At the r2SCAN+rVV10 level, the reaction Al(acac)3* → Al vacancy + Al(acac)3(g) at a top Al atom (originally bonded to 6 F) on α-AlF$_3$(01-12) at the hexacoordinated surface site (1.92 nm² cell) (remark: not checked against measurements; a state may be metastable; crowded by its periodic images) shows a desorption energy of the etch product of 5.01 eV.
According to HSE06-D3(BJ)//r2SCAN+rVV10, the reaction Hf(OCH3)4* → Hf(OCH3)4(g) at the added Hf atom (originally bonded to 6 F) on HfF$_4$(100) slab with one more HfF$_4$ unit (1.52 nm² cell) (remark: not checked against measurements) has a desorption energy of the etch product of 2.65 eV.
At the RPBE//r2SCAN+rVV10 level, the reaction La(en)* + 3 Cl* → La vacancy + LaCl3(en)(g) (en = ethylenediamine) at a top La atom (originally bonded to 8 Cl) on LaCl$_3$(10-10) (1.96 nm² cell) (remark: not checked against measurements) shows a desorption energy of the etch product of 1.65 eV.
At the HSE06-D3(BJ)//r2SCAN+rVV10 level, the reaction Zr(CF3COO)4* → Zr(CF3COO)4(g) at the added Zr atom (originally bonded to 6 F) on β-ZrF$_4$(100) with one extra ZrF$_4$ unit (1.54 nm² cell) (remark: not checked against measurements; a state may be metastable) shows a desorption energy of the etch product of 3.13 eV.
At the RPBE//r2SCAN+rVV10 level, the reaction CoCl* + F* → Co vacancy + CoFCl(g) at a top Co atom (originally bonded to 5 F) on CoF$_2$(110) (1.25 nm² cell) (remark: not checked against measurements; its electronic state is in doubt) shows a desorption energy of the etch product of 1.75 eV.